First-principles data

According to RPBE ΔSCF on r2SCAN+rVV10 geometries, a surface W atom (bonded to 10 W, and to O of the adsorbate; 0.1 Å above the adsorbate-free surface's top heavy atom; one of 3 alike) beside intact adsorbed EtCOOH on bare W(110) (coverage 0.88 per nm²) (remark: its lab check passed, but had no case like this) has a W 4f7/2 BE (vs. E$_{F}$, one-point calibration to experiment) of 31.39 eV and a ΔE$_{B}$(W 4f7/2) relative to the substrate line of 0.00 eV.